First-principles data

isolated Ru adatom on the bare MgO(100) surface by r2SCAN+rVV10 -> shortest distance to an O atom at the transition state of the lowest-barrier hop 2.50 Å, transition-state height above the clean surface's topmost atom, for the lowest-barrier hop 2.09 Å, net Bader charge at the saddle point of the lowest-energy hopping path -0.14 e, absolute Hirshfeld spin moment of the adatom at the saddle point of the easiest hop 3.60 Bohr magnetons